Compound; Symmetry; Functional; Remark; Result; experiment
TaSiC2; No. 156; PET-OMat-S (machine-learned potential); -; "Hill-averaged shear modulus GH 82.96 GPa; Young's modulus (Voigt–Reuss–Hill average) 217.4 GPa; stiffness matrix element C11 336.1 GPa; stiffness matrix element C12 103.2 GPa; stiffness matrix element C13 110.5 GPa; stiffness matrix element C33 409.7 GPa"; -
FeCo2Pd; P4mm; PET-OMat-S (machine-learned potential); -; "Hill-averaged shear modulus GH 69.29 GPa; Young's modulus (Voigt–Reuss–Hill average) 182.5 GPa; stiffness matrix element C11 275.6 GPa; stiffness matrix element C12 69.53 GPa; stiffness matrix element C13 145.3 GPa; stiffness matrix element C33 227.0 GPa"; -
Sn6S5Se; No. 164; PET-OMAD-S (machine-learned potential); -; "Hill-averaged shear modulus GH 24.75 GPa; Young's modulus (Voigt–Reuss–Hill average) 65.27 GPa; stiffness matrix element C11 93.06 GPa; stiffness matrix element C12 35.28 GPa; stiffness matrix element C13 52.08 GPa; stiffness matrix element C33 74.07 GPa"; -
Co3Ir3MoTi; No. 115; MACE-MPA-0 (machine-learned potential); -; "Hill-averaged shear modulus GH 142.1 GPa; Young's modulus (Voigt–Reuss–Hill average) 362.6 GPa; stiffness matrix element C11 419.0 GPa; stiffness matrix element C12 194.5 GPa; stiffness matrix element C13 198.6 GPa; stiffness matrix element C33 401.5 GPa"; -
LiBr; No. 216; SevenNet-0 (machine-learned potential); -; "Hill-averaged shear modulus GH 8.47 GPa; Young's modulus (Voigt–Reuss–Hill average) 22.44 GPa; stiffness matrix element C11 28.24 GPa; stiffness matrix element C12 17.96 GPa; stiffness matrix element C44 11.83 GPa; Hill-averaged Poisson ratio 0.325"; LiBr (NaCl structure, Fm-3m): shear modulus = 15.02 GPa (polycrystal, 298 K, Voigt-Reuss-Hill average of single-crystal constants, from single-crystal elastic constants), Young's modulus = 37.67 GPa (polycrystal, 298 K, Voigt-Reuss-Hill average of single-crystal constants, from single-crystal elastic constants), Poisson's ratio = 0.255 (polycrystal, 298 K, Voigt-Reuss-Hill average of single-crystal constants, from single-crystal elastic constants)
NbRuSr2O6; No. 12; MACE-MPA-0 (machine-learned potential); -; "Hill-averaged shear modulus GH 46.73 GPa; Young's modulus (Voigt–Reuss–Hill average) 127.2 GPa; Hill-averaged Poisson ratio 0.361; polycrystalline longitudinal sound velocity 6.032 km s⁻¹; polycrystalline shear wave velocity 2.811 km s⁻¹; θD from elastic constants 400.2 K"; -
HfZrTi2Si8; Cm; PET-OMAD-S (machine-learned potential); -; "Hill-averaged shear modulus GH 94.72 GPa; Young's modulus (Voigt–Reuss–Hill average) 229.0 GPa"; -
TiSn2SiO8; C2/m; MACE-MPA-0 (machine-learned potential); -; "Hill-averaged shear modulus GH 109.6 GPa; Young's modulus (Voigt–Reuss–Hill average) 278.5 GPa; Hill-averaged Poisson ratio 0.270; polycrystalline longitudinal sound velocity 7.870 km s⁻¹; polycrystalline shear wave velocity 4.417 km s⁻¹; θD from elastic constants 660.7 K"; -
PdAgCuIn; P3m1; PET-OMAD-S (machine-learned potential); -; "Hill-averaged shear modulus GH 30.92 GPa; Young's modulus (Voigt–Reuss–Hill average) 85.14 GPa; stiffness matrix element C11 135.3 GPa; stiffness matrix element C12 93.81 GPa; stiffness matrix element C13 100.5 GPa; stiffness matrix element C33 196.0 GPa"; -
SiGe; P63/mmc; PET-OMat-S (machine-learned potential); doubtful: it relaxed to a cell whose proportions differ from the given one's by over 8%; "Hill-averaged shear modulus GH 14.36 GPa; Young's modulus (Voigt–Reuss–Hill average) 39.83 GPa; total-energy difference E − E_P3m1 364.1 meV per atom"; -
Al3AsSb2; No. 119; PET-OMAD-S (machine-learned potential); -; "Hill-averaged shear modulus GH 29.95 GPa; Young's modulus (Voigt–Reuss–Hill average) 75.91 GPa; stiffness matrix element C11 99.91 GPa; stiffness matrix element C12 22.75 GPa; stiffness matrix element C13 40.89 GPa; stiffness matrix element C33 80.44 GPa"; -
Ge5Si9; R3m; Tersoff (force field); -; "Hill-averaged shear modulus GH 54.71 GPa; Young's modulus (Voigt–Reuss–Hill average) 136.3 GPa; stiffness matrix element C11 171.9 GPa; stiffness matrix element C12 53.62 GPa; stiffness matrix element C13 43.36 GPa; stiffness matrix element C33 180.1 GPa"; -
Co3Au; Pm-3m; PET-OMat-S (machine-learned potential); -; "Hill-averaged shear modulus GH 87.43 GPa; Young's modulus (Voigt–Reuss–Hill average) 225.8 GPa; stiffness matrix element C11 257.0 GPa; stiffness matrix element C12 142.4 GPa; stiffness matrix element C44 116.1 GPa; Hill-averaged Poisson ratio 0.292"; -
SnZrSrBaO6; No. 131; rigid-ion Morse (force field); -; "Hill-averaged shear modulus GH 97.19 GPa; Young's modulus (Voigt–Reuss–Hill average) 244.1 GPa; highest Gamma-point phonon wavenumber of the calculated cell 923.8 cm^-1; energy relative to the F-43m ordering 1.420 meV per atom; Hill-averaged Poisson ratio 0.256; polycrystalline longitudinal sound velocity 6.902 km s⁻¹"; -
Al2NP; No. 156; PET-OMat-S (machine-learned potential); -; "Hill-averaged shear modulus GH 58.30 GPa; Young's modulus (Voigt–Reuss–Hill average) 149.4 GPa; stiffness matrix element C11 183.2 GPa; stiffness matrix element C12 62.19 GPa; stiffness matrix element C13 76.33 GPa; stiffness matrix element C33 239.5 GPa"; -
Cu2MgSiO4; No. 164; MACE-MPA-0 (machine-learned potential); -; "Hill-averaged shear modulus GH 51.91 GPa; Young's modulus (Voigt–Reuss–Hill average) 138.2 GPa; stiffness matrix element C11 197.2 GPa; stiffness matrix element C12 82.95 GPa; stiffness matrix element C13 98.99 GPa; stiffness matrix element C33 302.6 GPa"; -